Calculated properties

bare RuAl(110), ordered monolayer of the alcohol C10H5F17O (R-OH → RO* + ½ H2, R = 1H,1H,2H,2H-perfluorodecyl), 3.19 molecules per nm², 2 per cell by rev-vdW-DF2 (remark: this kind of calculation missed its lab check; r2SCAN+rVV10's magnetism here may be an artefact; such changes were mostly too negative) => ΔΦ -0.12 eV
adsorbate-free GaN(10-10), ordered monolayer of the sulfonic acid C8H18O3S (R-SO3H → RSO3* + H*, R = octyl, H* on a surface anion), 4.06 molecules per square nanometre, with 2 in the computational cell by rev-vdW-DF2 (remark: this kind of calculation missed its lab check; such changes were mostly too negative) => vacuum level shift ΔE_vac on coating, excluding band bending -0.47 eV
clean rutile TiO2(110), ordered monolayer of the thiol C12H10S (R-SH → RS* + H*, R = biphenyl-4-yl, H* on a surface anion), 3.49 molecules per square nanometre, with 2 in the computational cell by r²SCAN+rVV10 on rev-vdW-DF2 geometries (remark: this kind of calculation missed its lab check; sensitive to the slab's thickness; such changes were mostly too negative) => vacuum level shift ΔE_vac on coating, excluding band bending -0.76 eV
clean Pt(111), ordered monolayer of the phosphonic acid C11H25O3P (R-PO(OH)2 → RPO3H* + ½ H2, R = undecyl), 3.75 molecules per square nanometre, with 1 in the computational cell by BEEF-vdW on rev-vdW-DF2 geometries (remark: this kind of calculation missed its lab check; such changes were mostly too negative) => ΔΦ -1.53 eV
adsorbate-free AlN(10-10), ordered monolayer of the phosphonic acid C2H7O3P (R-PO(OH)2 → RPO3H* + H*, R = ethyl, H* on a surface anion), 2.59 molecules per square nanometre, with 2 in the computational cell by rev-vdW-DF2 (remark: this kind of calculation missed its lab check; such changes were mostly too negative; protons moved, so the layer isn't quite the equation's product) => vacuum level shift ΔE_vac on coating, excluding band bending 0.59 eV